DFT results

cubic Y6Mg23Sb [Fm-3m]; r²SCAN; optical absorption per unit volume of a small spherical particle in water between 400 and 700 nm: 16 μm²/μm³; optical absorption per unit volume of a small spherical particle in water between 700 and 1350 nm: 4.4 μm²/μm³
RbSbH2Br8 [P-1]; HSE06; calculated minimum direct band gap: 2.19 eV; calculated band gap with SOC: 2.04 eV; calculated lowest direct bandgap including spin-orbit interaction: 2.11 eV
tetragonal LiPdH [P4/mmm]; HSE06; calculated band gap E_g: 0.00 eV
orthorhombic GaRhS3 [Pnma]; r2SCAN + SOC; VB spin splitting: 0.00 meV; valence-band spin-splitting constant: 0.00 eV Å; spin-splitting energy ΔE (CB): 0.00 meV; SOC-induced spin-splitting parameter α (conduction band): 0.00 eV Å
Ba2TeS [Pmmn]; r2SCAN+rVV10 shifted to the HSE06 gap; zero-frequency electronic refractive index: 2.24; optical permittivity ε_opt: 5.03; refractive index at 589 nm: 2.41; zero-frequency electronic birefringence Δn(0): 0.005; birefringence (λ = 589 nm): 0.016; absorption threshold for vertical transitions at α = 1 μm⁻¹: 2.64 eV
tetragonal Nb2NiRuSn2 [I-42d]; r2SCAN + SOC; VB spin splitting: 0.00 meV; valence-band spin-splitting constant: 0.09 eV Å; spin-splitting energy ΔE (CB): 0.00 meV
monoclinic Ni4AmO8 [C2/m]; r2SCAN+U shifted to the HSE06 gap; refractive index n for 589 nm light polarised at 57° to the c axis: 2.65; index of refraction at 589 nm along a principal axis tilted 26° from a: 3.30; RI at 589 nm (along b): 3.28
rhombohedral Na3In3SnO8 [R-3m]; r²SCAN; In 5s orbital occupancy per atom: 0.6; normalized first moment of the occupied In 5s projected density of states about the VBM: -4.11 eV; In 5p orbital occupancy per atom: 0.7; normalized first moment of the occupied In 5p projected density of states about the VBM: -2.44 eV; Sn 5s orbital occupancy per atom: 0.7; normalized first moment of the occupied Sn 5s projected density of states about the VBM: -5.40 eV
tetragonal ordered Ba3Mg0.5Zn0.5 [I4/mmm]; r²SCAN; formation energy: -0.05 eV/atom
rhombohedral CaPbIn2O6 [R3]; r²SCAN; average net Bader charge per Ca atom: 1.60 e; average net Bader charge per Pb atom: 2.09 e; average net Bader charge per In atom: 1.95 e; average net Bader charge per O atom: -1.26 e
monoclinic Y6InSe3S2 [C2/m]; r²SCAN; mean Y Bader volume: 16.3 Å^3; mean In Bader volume: 37.5 Å^3; mean Se Bader volume: 32.2 Å^3; mean S Bader volume: 28.4 Å^3
tetragonal GaGeMoO6 [P42nm]; r2SCAN+U; mean atomic spin moment of molybdenum including its induced spin density: 1 Bohr magnetons
tetragonal Ba2SrCaPt [P4/mmm]; r²SCAN; optical absorption per unit volume of a small spherical particle in water between 400 and 700 nm: 45 μm²/μm³; optical absorption per unit volume of a small spherical particle in water between 700 and 1350 nm: 7.7 μm²/μm³
BiTi4S8 [C2]; r²SCAN; normalized first moment of the occupied S 3p projected density of states about the VBM: -3.62 eV
Pt6ZnIn [P4/mmm]; r²SCAN; interband ε_2 averaged over 800–2500 nm: 29
LaCuZnAl2 [Imm2]; r²SCAN; mean atomic volume: 19.5 A^3/atom
orthorhombic YCr2C2 [Fddd]; r²SCAN; dip position in the reflection spectrum: 440 nm; dip reflectivity R_dip: 36 %
triclinic La7MnBr12 [P-1]; r2SCAN+rVV10; formation energy: -1.82 eV/atom
monoclinic Fr2VOF4·H2O [C2/c]; HSE06; calculated band gap E_g: 4.15 eV
hexagonal ordered Ba0.5Sr0.5Pt [P-6m2]; r²SCAN; R at λ = 450 nm: 37 %; R at λ = 550 nm: 29 %; R at λ = 633 nm: 30 %; R at λ = 650 nm: 31 %
orthorhombic La2Cu2Si [Cmmm]; r²SCAN; R at λ = 450 nm: 56 %; R at λ = 550 nm: 55 %; R at λ = 633 nm: 50 %; R at λ = 650 nm: 50 %
hexagonal BaAg6Sn4 [P-6m2]; r²SCAN; resistivity × MFP, worst axis: 19.6 ×10⁻¹⁶ Ω m²
hexagonal Y5Te3 [P63/mcm]; r2SCAN+rVV10; shear modulus: 31.1 GPa; Young's modulus of elasticity: 81.2 GPa; Poisson's coefficient ν: 0.30; theoretical density: 6.38 g/cm3; bulk modulus: 69.2 GPa; universal elastic anisotropy index: 0.55
Zn4InSn [F-43m]; r²SCAN; imaginary part of the interband dielectric function at 0.5 eV: 174; imaginary part of the interband dielectric function at 0.75 eV: 64; imaginary part of the interband dielectric function at 1 eV: 96; imaginary part of the interband dielectric function at 1.25 eV: 44; imaginary part of the interband dielectric function at 1.5 eV: 29; imaginary part of the interband dielectric function at 2 eV: 11